First-principles data

compound & symmetry & method & result \\
\hline
Y5Zr3Ni16As12 & P-62m & DFT-r2SCAN & N_4d(EF) of Y in states/(eV·Y atom) 0.31; N_4d(EF) of Zr in states/(eV·Zr atom) 0.68; N_3d(EF) of Ni in states/(eV·Ni atom) 0.64; N_4s(EF) of As in states/(eV·As atom) 0.013; N_4p(EF) of As in states/(eV·As atom) 0.27 \\
ScNiRu2C & P4/mmm & DFT-r2SCAN & N_3d(EF) of Sc in states/(eV·Sc atom) 0.034; N_3d(EF) of Ni in states/(eV·Ni atom) 0.29; N_4d(EF) of Ru in states/(eV·Ru atom) 0.40; N_2p(EF) of C in states/(eV·C atom) 0.065 \\